Simulation summary

compound	symmetry	system	functional	remark	result
hexagonal WSeS (tungsten sulfide selenide)	P-6m2, hexagonal	carriers: holes	PBEsol, with HSE06's band energies	-	ρ_acoustic/ρ_total for holes, to the nearest 5% 70 %; m*_DOS,h (HSE06 bands) 0.62 m_0
Zn4Be3Si3O13	P-43n	-	HSE06	-	calculated minimum direct band gap 5.16 eV
monoclinic Mo2SiSe2S4	C2/m, monoclinic	-	r2SCAN+rVV10	-	r2SCAN phonon thermal conductivity in the a direction at 300 K from Boltzmann transport theory 2.28 W/(m K); lattice thermal conductivity along the b axis at 300 K (BTE, r2SCAN) 50.38 W/(m K); c-axis lattice thermal conductivity at 300 K from the Boltzmann transport equation with r2SCAN 42.68 W/(m K); phonon MFP at 50% of cumulative κ_L at 300 K from the Boltzmann transport equation with r2SCAN 101.5 nm; isotope-pure κ_ph at T = 300 K, averaged over directions (BTE, r2SCAN) 34.36 W/(m K); fractional four-phonon contribution to the inverse lifetime of heat-carrying phonons at 300 K from Boltzmann transport theory at the r2SCAN level 2.0 %
rhombohedral Sc3H2S2	R-3m, rhombohedral	spin-orbit: if heavy	r2SCAN with the coupling to phonons	-	Sommerfeld coefficient γ (r2SCAN, SOC-corrected where applicable) 7.94 mJ/(mol K²)
Hf2N2Te	P63/mmc	no spin	r2SCAN	-	formation energy from the elements -1.63 eV/atom
orthorhombic V3B4	Immm, orthorhombic	-	r2SCAN	-	shear modulus 249 GPa; modulus of elasticity 583 GPa
trigonal KAl3SnP4	P3m1, trigonal	-	r2SCAN+rVV10	-	compression modulus 62 GPa
triclinic Bi5V3O15	P1, triclinic	-	r2SCAN+U	-	shear modulus 35 GPa; modulus of elasticity 88 GPa
tetragonal TaNbNi8	P4/m, tetragonal	(001)-oriented surface, treated as non-magnetic	r2SCAN	-	surface energy σ 2.61 J/m²
monoclinic CsInSb4	C2, monoclinic	-	r2SCAN	-	volumetric mass density 4.82 g/cc; ΔE vs. competing phases 26 meV per atom; cohesion energy 2.53 eV/atom
rhombohedral LiInGaGeAs	R3m, rhombohedral	-	Meep, on r2SCAN+rVV10 with the gap of HSE06	-	WGP ER (λ = 365 nm) 49.5 dB; transmittance of the wire-grid polariser at a wavelength of 365 nm 59 %
rhombohedral KScS2	R-3m, rhombohedral	temperature: 300	Boltzmann equation in PET-MAD, on a structure that the potential relaxed and DFT didn't	-	coherence (tunnelling) conductivity normalised to total κ_L at 300 K (BTE, MLIP force constants) 2.25 %; relative contribution of four-phonon processes to the scattering of heat-carrying modes at 300 K, from the Boltzmann transport equation with a machine-learned potential 8.8 %; phonon mean free path at which the normalized cumulative κ_L reaches 0.5 (BTE with an MLFF, T = 300 K) 12.4 nm; 300 K lattice thermal conductivity (LTC) along a from the Peierls–Boltzmann equation using a machine-learned potential 6.97 W/(m K); phononic thermal conductivity κ_ph parallel to the crystallographic b axis at 300 K from the BTE with a machine learning potential (MLP) 6.97 W/(m K); κ_L,c(300 K) from MLIP + phonon BTE 3.91 W/(m K)
monoclinic Mo3O6F2	P2/m, monoclinic	-	r2SCAN	-	maximum local magnetic moment 0.47 Bohr magnetons; J_s 0.06 T; magnitude of the spin polarization at the Fermi level 26 %
monoclinic Nd2BeO4	P21/c, monoclinic	-	HSE06	4f levels left out	calculated VBM–CBM gap 5.53 eV
tetragonal ZnGeN2 (zinc germanium dinitride)	I-42d, tetragonal	start: r²SCAN	G₀W₀@r2SCAN	-	direct QP gap minus fundamental QP gap (G_0W_0 from r2SCAN) 0.00 eV
hexagonal V3N	P6322, hexagonal	-	r2SCAN	-	formation energy from the elements -0.77 eV/atom
tetragonal La3Bi2Te3	P4/nmm, tetragonal	spin-orbit: if heavy	the Boltzmann equation for a metal (on r2SCAN's electron-phonon coupling, with PBEsol's spin-orbit correction)	-	phonon-limited electrical resistivity at 300 K (r2SCAN, including any spin-orbit correction) 31.83 micro-ohm cm; r2SCAN electron-phonon resistivity at 300 K in the lowest-resistivity direction, including any SOC correction 21.23 micro-ohm cm; ρ_max/ρ_min over directions (r2SCAN, SOC-corrected where applicable) 774.54; r2SCAN electron mean free path at 300 K, including any spin-orbit correction 11.9 nm; r2SCAN Drude scattering time τ of electrons at 300 K, including any SOC correction 10.5 fs; r2SCAN resistivity of a square wire of width 8 nm at 300 K, including any spin-orbit correction 49.8 micro-ohm cm
In4SCl3	Pm-3m	-	r2SCAN+rVV10	-	volumetric mass density 4.38 g/cc; cohesion energy 2.92 eV/atom; density of states at the Fermi level 0.307 per eV per atom
tetragonal Mg6Cd2SeS7	I4/mmm, tetragonal	-	r2SCAN	-	volumetric mass density 3.72 g/cc; ΔE vs. competing phases 67 meV per atom; cohesion energy 3.61 eV/atom
KNa5(O2)3	Amm2	-	r2SCAN	-	volumetric mass density 2.64 g/cc; ΔE vs. competing phases 24 meV per atom; cohesion energy 3.11 eV/atom
orthorhombic Ba2Fe4OS5	Pmc21, orthorhombic	-	r2SCAN	-	calculated minimum direct band gap 1.17 eV
monoclinic lanthanum cobalt manganese oxide	-	-	r2SCAN+U	-	energy separation to the next conduction band at the CBM 1.39 eV; closest approach in energy of the top valence band to the next lower band around the VBM 0.00 eV; lowest hole effective mass in any crystal direction 0.89 m_0; largest principal effective mass of holes 1.52 m_0; energy separation between the VBM and the opposite-spin valence band edge 0.10 eV; VB1–VB2 splitting at the VBM 0.01 eV
monoclinic TmScRh2Te2	P21/m, monoclinic	-	HSE06	4f levels left out	calculated VBM–CBM gap 0.00 eV
trigonal InGaHf3N3SeBr	P-3, trigonal	-	r2SCAN+rVV10	-	formation energy from the elements -1.52 eV/atom